Calculated properties

At the DFT-PBE level, Pt3Cu (space group Pmmm, no. 47) (+2.4% axial strain in the [001] direction) shows a density of states within about 0.2 eV of the Fermi energy of 1.434 states/eV per atom, a mean magnitude of the group velocity on the Fermi surface of 2.641 10⁵ m/s and an E_strain of 3.713 meV atom⁻¹.
At the DFT-r2SCAN level, Hf2CN (space group P4/mmm, no. 123) shows a density of states within about 0.2 eV of the Fermi energy of 0.204 states/eV per atom and a mean magnitude of the group velocity on the Fermi surface of 9.614 10⁵ m/s.
According to DFT-PBEsol, FePt2Ni (space group Pmmm, no. 47) has a density of states within about 0.2 eV of the Fermi energy of 1.074 states/eV per atom, a mean magnitude of the group velocity on the Fermi surface of 3.153 10⁵ m/s, a spin polarisation in the vicinity of the Fermi level of -30.94 % and a largest on-site spin moment of 2.941 μ_B.
According to DFT (LDA), SrSn2Si2 (space group P-3m1, no. 164) (+0.75% axial strain in the [0001] direction) (remark: doubtful) has a density of states within about 0.2 eV of the Fermi energy of 0.264 states/eV per atom.
At the DFT-PBE level, InSn (space group Cmme, no. 67) shows a density of states within about 0.2 eV of the Fermi energy of 0.470 states/eV per atom and a mean magnitude of the group velocity on the Fermi surface of 10.11 10⁵ m/s.
According to DFT-PBE, TaMoN2 (space group P-6m2, no. 187) (at a pressure of 4 GPa) has a density of states within about 0.2 eV of the Fermi energy of 0.398 states/eV per atom.
According to DFT-r2SCAN, TiCrCSi (space group R3m, no. 160) (at a pressure of 6 GPa) has a density of states within about 0.2 eV of the Fermi energy of 0.873 states/eV per atom and a mean magnitude of the group velocity on the Fermi surface of 2.443 10⁵ m/s.
At the DFT-PBE level, MnFeCo2Ni4 (space group Pmm2, no. 25) (biaxially strained by +1% in the (010) plane, cell otherwise fixed) shows a density of states within about 0.2 eV of the Fermi energy of 0.897 states/eV per atom, a spin polarisation in the vicinity of the Fermi level of -37.99 %, a largest on-site spin moment of 3.304 μ_B, an E_strain of 2.605 meV atom⁻¹ and a half-trace of the in-plane stress tensor (compression negative) of 3.795 GPa.
At the RPBE level, PbCaFeBiO6 (space group F-43m) (remark: doubtful) shows a density of states within about 0.2 eV of the Fermi energy of 0.108 states/eV per atom and a spin polarisation in the vicinity of the Fermi level of -53.44 %.
At the DFT-PBE level, Re2Zn (space group I4/mmm, no. 139) (cell parameters taken from Re2Al) shows a density of states within about 0.2 eV of the Fermi energy of 0.500 states/eV per atom and a mean magnitude of the group velocity on the Fermi surface of 4.645 10⁵ m/s.
According to WC, CoFe (space group R-3m) has a density of states within about 0.2 eV of the Fermi energy of 1.371 states/eV per atom, a mean magnitude of the group velocity on the Fermi surface of 2.699 10⁵ m/s, a spin polarisation in the vicinity of the Fermi level of -17.78 % and a largest on-site spin moment of 2.309 μ_B. As measured, CoFe (CuZn type, Pm-3m) has an ordered moment of 3 μB (for Fe, ordered state).
According to DFT-PBEsol, Fe2Co3Ga (space group P4/mmm, no. 123) has a density of states within about 0.2 eV of the Fermi energy of 0.525 states/eV per atom, a spin polarisation in the vicinity of the Fermi level of -32.64 % and a largest on-site spin moment of 2.725 μ_B.